{"formula": "dipotassium hexachloropalladate (K2PdCl6)", "sg": "No. 225", "xc": "HSE06", "calculated width of the largest electronic gap close to EF [eV]": 3.671, "calculated energy separation between the highest filled and lowest empty states [eV]": 2.280}
{"formula": "Al2CS", "sg": "No. 160", "case": "N-for-C substitution (NC), 1 in every 7 substituted", "xc": "LDA", "calculated width of the largest electronic gap close to EF [eV]": 1.034, "calculated energy separation between the highest filled and lowest empty states [eV]": 0.000}
{"formula": "SnSi6C7", "sg": "No. 160", "case": "Ga-for-Si substitution (GaSi) (site 5 of 6), 16.7% Ga substitution", "xc": "r²SCAN", "calculated width of the largest electronic gap close to EF [eV]": 0.715, "calculated energy separation between the highest filled and lowest empty states [eV]": 0.000}
{"formula": "InAlO3 (indium aluminum oxide)", "sg": "No. 194", "xc": "LDA", "calculated width of the largest electronic gap close to EF [eV]": 2.076, "calculated energy separation between the highest filled and lowest empty states [eV]": 2.076}
{"formula": "ordered AlAs0.5Sb0.5", "sg": "No. 156", "case": "neutral Al monovacancy (VAl) (next to 3 As and 1 Sb), 36-atom supercell", "xc": "HSE06", "calculated width of the largest electronic gap close to EF [eV]": 0.801, "total spin magnetic moment of the cell [μB]": 1, "maximum spin magnetic moment on a single atom [μB]": 0.066}
{"formula": "ordered Mg0.5Cd0.5Te", "sg": "No. 160", "case": "neutral antisite Cd on the Te sublattice (CdTe) (next to 3 Cd and 1 Mg), -2% equibiaxial strain in (0001) ∥ cubic {111}, supercell size: 28 atoms", "xc": "PBE", "calculated width of the largest electronic gap close to EF [eV]": 0.806, "calculated energy separation between the highest filled and lowest empty states [eV]": 0.256}
{"formula": "defect chalcopyrite cadmium indium telluride", "case": "neutral native Cd interstitial (Cd_i), 35-atom supercell", "xc": "PBE+D3(BJ)", "calculated width of the largest electronic gap close to EF [eV]": 0.592, "calculated energy separation between the highest filled and lowest empty states [eV]": 0.000, "experimental value": "undoped CdIn2Te4 (I-4): band gap 1.15 eV (indirect)"}
{"formula": "ordered Cd0.5Zn0.5S", "sg": "No. 6", "xc": "PBE", "calculated width of the largest electronic gap close to EF [eV]": 1.294, "calculated energy separation between the highest filled and lowest empty states [eV]": 1.294}